Calculated properties

| crystal | space group | method | remark | formation energy [eV per atom] |
|---|---|---|---|---|
| Cu$_9$Au$_2$Pt | P-3m1 | optPBE-vdW | - | -0.09 |
| AlCo$_2$Sc$_2$ | Immm | r2SCAN meta-GGA | - | -0.38 |
| AlNaCs$_2$Br$_6$ | Fm-3m | DFT (PBEsol) | - | -1.65 |
| Si$_2$GeP$_4$ | Imma | r2SCAN meta-GGA | - | 0.11 |
| Cs2AsNO6 | Pmm2 | DFT-LDA | doubtful: it includes the strain energy of another functional's geometry | -1.42 |
| TaNbMoSi6 | P2 | rev-vdW-DF2 | doubtful: it includes the strain energy of another functional's geometry | -0.44 |
| SnCs$_2$H$_6$ | Fm-3m | PET-OMat-S (machine-learned potential) | - | -0.05 |
| Cu$_2$Ca$_2$SiGe | P-6m2 | vdW-DF-cx | doubtful: it relaxed to a cell whose proportions differ from the given one's by over 8% | -0.44 |